DFT results

According to r2SCAN+rVV10, monoclinic C6H6IKO4S (#14) has a first-order pressure coefficient of the electronic gap of -54.7 meV/GPa, a computed volume deformation potential of the band gap aV of 0.67 eV, a computed direct-gap volume deformation potential aV of 0.65 eV and a bulk modulus (K) of 12.2 GPa. At the r2SCAN level, tetragonal Ba5Zn4Ga (#123) (remark: metallic, and in good metals electrons carry most of the heat) shows a K/μ of 1.44, a longitudinal wave velocity of 3.04 km s⁻¹, a transverse sound velocity of 1.82 km s⁻¹, an average sound speed v_avg of 2.02 km s⁻¹, a Debye temperature TD of 186 K and a lower limit of lattice thermal conductivity of 0.36 W/mK. At the r2SCAN level, TiRhPdIn (I-4m2) shows a modulus of elasticity in shear of 54.7 GPa, an E-modulus of 149 GPa, a Poisson's ratio σ of 0.36, a crystallographic density Dx of 9.76 g/cm³, a bulk modulus (K) of 176 GPa and a universal anisotropic index of 3.3. According to r2SCAN, CaYRu4 (F-43m) has an average on-site plus induced spin moment μs per Ru of 0.83 μ_B. According to r2SCAN, rhombohedral LaAsO3 (#160) has a magnitude of the As quadrupole coupling constant of 207 MHz, an As NQR frequency ν_NQR (highest line) of 103 MHz, a main component Vzz of the EFG tensor at O of 9.00 ×10²¹ V/m², an EFG asymmetry parameter η at the O site of 0.15, a magnitude of the O quadrupole coupling constant of 5.57 MHz and an O NQR frequency ν_NQR (highest line) of 1.66 MHz. According to r2SCAN+U, triclinic SrTi4O8 (#2) has a 3d orbital population per Ti atom (occupied states) of 2.0, an occupied Ti 3d band center relative to the valence band maximum of -4.62 eV, a 2p orbital population per O atom (occupied states) of 5.0 and an occupied O 2p band center relative to the valence band maximum of -4.89 eV. At the r2SCAN+rVV10 level, orthorhombic Ba3Zr2S7 (#65) shows a conduction-band effective mass of 0.30 m0. According to r2SCAN, Cr2FeIr9 (P4/mmm) has a ΔEf of -0.2 eV per atom. According to r2SCAN, La2WO6 (P212121) has a conduction-band effective mass of 3.30 m0. According to r2SCAN, orthorhombic LaY2Ru (#63) has a C11 of 95.5 GPa, a C12 of 29.9 GPa, a C13 of 37.4 GPa, a C22 of 63.4 GPa, a C23 of 21.5 GPa and a C33 of 70.2 GPa. At the r2SCAN level, tetragonal La3As2O7Cl (#136) shows a magnitude of the Cl quadrupole coupling constant of 3.37 MHz and a Cl NQR frequency ν_NQR (highest line) of 1.72 MHz. According to r2SCAN+U, FeVO4 (Pnc2) has an electron effective mass mn* (density of states) of 2.4 m0, a CB effective density of states at 300 K of 9.2e+19 cm^-3, an energy of the next same-spin conduction band above the lowest conduction band of 0.09 eV, a valence-band hole effective mass of 2.4 m0, a density-of-states mass md* for holes of 4.5 m0 and an effective DOS Nv (T = 300 K) of 2.4e+20 cm^-3. According to r2SCAN, orthorhombic Ba6Mg5Zn (#65) (remark: metallic, and in good metals electrons carry most of the heat) has a K/μ of 1.69, a longitudinal wave velocity of 2.98 km s⁻¹, a transverse sound velocity of 1.72 km s⁻¹, an average sound speed v_avg of 1.91 km s⁻¹, a Debye temperature TD of 165 K and a lower limit of lattice thermal conductivity of 0.30 W/mK. According to r2SCAN+U, tetragonal Sr3CrSbO7 (#107) has a magnitude of ms(Cr) with SOC of 2.36 μ_B. At the r2SCAN level, Sr2YHfO6 (P21/c) shows a plasma energy of 0.89 eV, an rms Fermi velocity ⟨v_F²⟩^(1/2) of 0.80 ×10⁵ m/s, an interconnect figure of merit ρλ of 53.8 ×10⁻¹⁶ Ω m², a smallest principal plasma frequency of 0.87 eV, a largest principal value of ωp of 0.92 eV and a best-axis ρλ of 50.5 ×10⁻¹⁶ Ω m². According to r2SCAN, MoGaAl4 (P6322) has an average Mo Bader charge of -1.45 e, an average Ga Bader charge of -0.76 e and an average Al Bader charge of 0.55 e.